* hydroxylated α-cristobalite SiO2(101) (4.9 OH/nm², single silanols), etch step (*O)3Si(NH2) + HCl(g) → (*O)2SiCl(NH2) + *OH (HCl breaking the Si-O back bond), 1.63 nm² cell: transition-state theory on HSE06-D3(BJ)//r2SCAN+rVV10 with a CCSD(T) cluster correction (remark: r2SCAN+rVV10 missed its lab check on barriers; a higher saddle may lie on the way; a proton is already shared or passed in the adsorbed state) log10 of the rate constant of crossing the barrier in s⁻¹ (from the adsorbed state, 25 °C) -19.9, log10 of the rate constant of crossing the barrier in s⁻¹ (from the adsorbed state, 250 °C) -5.9, log10 of the rate constant of crossing the barrier in s⁻¹ (from the adsorbed state, 600 °C) 1.7